First-principles data

Compound, Space group, Functional, Result
Zn5Te4Se, P3m1, r²SCAN+rVV10 and r²SCAN, effective e33 along the optimum direction 0.07 C m⁻²; longitudinal d_max 1.3 pC/N; maximum piezoelectric strain constant in shear 2.7 pC/N; magnitude of dh 0.3 pC/N; longitudinal piezoelectric g constant maximised over direction 15.3 mV m/N; square of the maximum thickness-mode electromechanical coupling factor 0.1 %
Au₂BaF₈, I4̄, r²SCAN, "effective e33 along the optimum direction 0.21 C m⁻²; magnitude of dh 0.0 pC/N; square of the maximum thickness-mode electromechanical coupling factor 2.3 %; k²_max (thickness-shear mode) 7.0 %; maximum effective transverse piezoelectric coefficient e31,f 0.29 C m⁻²; largest piezoelectric energy harvesting (PEH) figure of merit 1.7 GPa"
InSbSe, Pm, r²SCAN+rVV10 and r²SCAN, effective e33 along the optimum direction 0.26 C m⁻²; longitudinal d_max 10.3 pC/N; maximum piezoelectric strain constant in shear 9.9 pC/N; magnitude of dh 10.4 pC/N; longitudinal piezoelectric g constant maximised over direction 133 mV m/N; square of the maximum thickness-mode electromechanical coupling factor 3.3 %
BCuSe₂, Pna2₁, r²SCAN, effective e33 along the optimum direction 0.20 C m⁻²; longitudinal d_max 1.1 pC/N; maximum piezoelectric strain constant in shear 1.6 pC/N; magnitude of dh 0.4 pC/N; longitudinal piezoelectric g constant maximised over direction 13.1 mV m/N; square of the maximum thickness-mode electromechanical coupling factor 0.2 %
RhPS, P213, r²SCAN, effective e33 along the optimum direction 0.15 C m⁻²; longitudinal d_max 0.8 pC/N; maximum piezoelectric strain constant in shear 1.4 pC/N; magnitude of dh 0.0 pC/N; longitudinal piezoelectric g constant maximised over direction 5.0 mV m/N; square of the maximum thickness-mode electromechanical coupling factor 0.0 %
Ge₂La₆MgSe₁₄, P3, r²SCAN+rVV10 and r²SCAN, effective e33 along the optimum direction 0.65 C m⁻²; longitudinal d_max 15.4 pC/N; maximum piezoelectric strain constant in shear 20.0 pC/N; magnitude of dh 1.8 pC/N; longitudinal piezoelectric g constant maximised over direction 84.5 mV m/N; square of the maximum thickness-mode electromechanical coupling factor 2.8 %
Nd₃O₁₂Sb₅, I4̄3m, r²SCAN, effective e33 along the optimum direction 0.30 C m⁻²; longitudinal d_max 3.9 pC/N; maximum piezoelectric strain constant in shear 6.7 pC/N; magnitude of dh 0.0 pC/N; longitudinal piezoelectric g constant maximised over direction 22.1 mV m/N; square of the maximum thickness-mode electromechanical coupling factor 0.5 %
CuGaSe₄Sn, I4̄, r²SCAN+rVV10 and r²SCAN, effective e33 along the optimum direction 0.19 C m⁻²; longitudinal d_max 3.0 pC/N; maximum piezoelectric strain constant in shear 5.5 pC/N; magnitude of dh 0.0 pC/N; longitudinal piezoelectric g constant maximised over direction 29.1 mV m/N; square of the maximum thickness-mode electromechanical coupling factor 0.4 %